Task: estimate the r2SCAN result for Sc₅ZrCo₄ intermetallic (space group P4/mmm, no. 123).
Answer: calculated density 5.33 g/cm^3, signed distance to the hull of all other phases (positive above) 35 meV/atom, E_coh 4.70 eV/atom and density of states at the Fermi energy 0.49 per eV per atom

Q: What does PBEsol give for Sc12Co5Al (space group Immm)?
A: The calculated density is 4.31 g/cm^3, the signed distance to the hull of all other phases (positive above) is -5 meV/atom and the density of states at the Fermi energy is 0.80 per eV per atom.

Q: What does r2SCAN+U give for Fe2Ti2O7 (space group C2/m)?
A: The calculated density is 3.92 g/cm^3 and the signed distance to the hull of all other phases (positive above) is 91 meV/atom.

Task: estimate the optB86b-vdW result for TaGa₂ intermetallic (space group Cmmm, no. 65).
Answer: calculated density 11.02 g/cm^3, signed distance to the hull of all other phases (positive above) 81 meV/atom and density of states at the Fermi energy 0.35 per eV per atom